DFT results

K2Ni3S4 in Fddd, (001) surface, ending in K over 2 S, from the bulk band edges by DFT-HSE06 -> conduction band minimum below the vacuum level 1.71 eV
PuOF in #129, (100) surface, terminated by PuOF over PuOF, from the bulk band edges by DFT-r2SCAN -> conduction band minimum below the vacuum level 1.84 eV
Ca3Al2TiO8 in P21, (100) surface, ending in half a plane of O over 2 O, from the bulk band edges by DFT-r2SCAN -> conduction band minimum below the vacuum level 2.89 eV
C18H20N4NiO6 in P-1, (001) surface, ending in H over H, C, H, N, 2 C, CH, 2 C and N, from the bulk band edges by r2SCAN+rVV10 -> conduction band minimum below the vacuum level 0.22 eV
spinel Cr2MnO4, (100) surface, terminated by a half-occupied layer of Mn over 2 O, from the bulk band edges by r2SCAN+U -> conduction band minimum below the vacuum level 2.09 eV
Sb2Te2S in #62, (110) surface, terminated by Te over Te, Sb and Sb, from the bulk band edges by r2SCAN+rVV10 -> conduction band minimum below the vacuum level 4.74 eV
C12H10N2O4SZn in #15, (001) surface, terminated by O over O and ZnS, from the bulk band edges by DFT-HSE06 -> conduction band minimum below the vacuum level 4.78 eV
WMgCa2O6 in #14, (001) surface, terminated by Ca2O2 over 2 O, from the bulk band edges by DFT-HSE06 -> conduction band minimum below the vacuum level 1.20 eV
ZrBa4N4 in #2, (-113) surface, terminated by BaN over Ba2ZrN2, BaN and BaN, from the bulk band edges by DFT-HSE06 -> conduction band minimum below the vacuum level 0.42 eV
Cu5O2(AsO4)2 in P-1, (110) surface, ending in CuO over O, from the bulk band edges by DFT-r2SCAN -> conduction band minimum below the vacuum level 5.49 eV
Cd2TeSe in #156, (10-10) surface, terminated by CdTe over CdSe, from the bulk band edges by DFT-HSE06 -> conduction band minimum below the vacuum level 4.74 eV
VNbO5 in #62, (011) surface, terminated by O over a half-occupied layer of O and V, from the bulk band edges by DFT-HSE06 -> conduction band minimum below the vacuum level 6.69 eV